{"compound": "Ge in Si(001) in the presence of Br (Δμ = −0.115 eV)", "method": "VASP (PBE)", "surface energy [J/m²]": 0.393, "clearing potential [eV]": -0.938, "mean surface stress [N/m]": -0.115, "distance to a phase boundary [eV]": 0.78}